Calculated properties

Calculations on a Mg interstitial (Mg_i) in Mg5ZnO6 in C2/m, no. 12 with the study of a defect in DD-RSH-CAM (on r2SCAN's structures) yield a defect's donor level by DD-RSH-CAM, below the conduction-band bottom of 1.00 eV and a defect's deepest level by DD-RSH-CAM, from the nearer band edge of 1.33 eV.
Calculations on a substitutional Si impurity at the P site (SiP) in BaSn(PO4)2 in C2/m, no. 12 with the study of a defect in DD-RSH-CAM (with r2SCAN's lattice and size correction) yield a defect's donor level by DD-RSH-CAM, below the conduction-band bottom of 7.40 eV, a defect's acceptor level by DD-RSH-CAM, above the valence-band top of 3.25 eV and a defect's deepest level by DD-RSH-CAM, from the nearer band edge of 3.25 eV.
With the study of a defect in DD-RSH-CAM (with r2SCAN+rVV10's lattice and size correction), we obtain for O at an interstitial site (O_i) in BiBr2F in Immm, no. 71 a defect's donor level by DD-RSH-CAM, below the conduction-band bottom of 3.58 eV, a defect's acceptor level by DD-RSH-CAM, above the valence-band top of 2.14 eV and a defect's deepest level by DD-RSH-CAM, from the nearer band edge of 2.14 eV.
With the study of a defect in DD-RSH-CAM (with r2SCAN's lattice and size correction), we obtain for H at an interstitial site (H_i) in B4C in Cm, no. 8 a defect's donor level by DD-RSH-CAM, below the conduction-band bottom of 1.61 eV.